DFT results

## an extra Mo atom in amorphous As2Se3, mean over cells' lowest sites
r²SCAN results
remark: not checked against measurements; a learned potential made the glass; the guest binds to a flaw of the glass in some cells; inside a band
(5+/4+) charge transition level above the VBM: -0.52 eV
(4+/2+) charge transition level above the VBM: -0.34 eV

## HfZrO4 [Pc], Al dopant on a Hf site adjacent to a Si dopant on a Hf site, ferroelectric orthorhombic phase with alternating (001) planes of Hf and Zr, q = -1
r²SCAN results
remark: such values missed their lab check
initial-state chemical shift of the oxygen 1s binding energy for one atom 0.8 Å from the centre of the defect, referenced to the perfect lattice: 0.25 eV
initial-state chemical shift of the oxygen 1s binding energy for one atom 2.0 Å from the centre of the defect, referenced to the perfect lattice: 0.50 eV
O 1s ΔBE (initial state, defective minus perfect crystal, 2-atom average at 2.3 Å from the defect center): -0.34 eV
initial-state chemical shift of the oxygen 1s binding energy for one atom 2.6 Å from the centre of the defect, referenced to the perfect lattice: 0.40 eV
initial-state O 1s core-level shift (CLS, binding-energy scale) from the perfect lattice for one atom in the shell 2.8 Å from the defect center, ranked 3rd of the shell's 3 site classes by decreasing value: -0.68 eV
initial-state O 1s core-level binding energy shift relative to the pristine crystal for an atom 2.8 Å from the defect center (2nd highest value among 3 inequivalent site types at that distance): -0.26 eV